DFT-PBE run on rhombohedral CSi3 (space group R3m, No. 160), arsenic incorporated on the silicon sublattice (AsSi) (next to 3 C), on 1 of 21 sublattice sites (remark: doubtful) finished: density of states N(E) averaged over approximately E_F ± 0.4 eV = 0.144 states/eV per atom